First-principles data

formula  space group  system  method  remark  ΔH relative to Pm-3m [meV per atom]
SrZrO3 (strontium zirconium trioxide)  P4mm  pressurized to 5 GPa  SCAN  doubtful: it includes the strain energy of another functional's geometry  3.45
NaTaO3  P4/mbm  at 8 GPa  DFT (LDA)  -  -50.74
PbHfO3 (lead hafnium oxide)  P4mm  pressurized to 4 GPa  WC  doubtful: it includes the strain energy of another functional's geometry  -20.42